Q: What does r²SCAN+rVV10 give for the reaction MoO2Br2 → MoO2Br* + Br* at a full inhibitor layer of acetic acid (bound by AcOH → C2H3O* + O* + ½ H2; 3.9 per nm²) on bare Mo(110) surface (cell footprint 1.54 nm²) (remark: an unconfirmed saddle)?
A: The d_short(Mo-Br) of the reacting pairs at the TS is 2.98 Å, the d_long(Mo-Br) of the reacting pairs at the TS is 2.98 Å and the reacting Mo···Mo separation at the saddle point is 2.89 Å.